Simulation summary

r²SCAN run on Al3 Cu2 (space group P-3m1) finished: a-axis lattice constant = 4.101 Å, length of lattice vector c = 4.990 Å; vs experimental value: a = 4.106, c = 5.094 Å (τ3)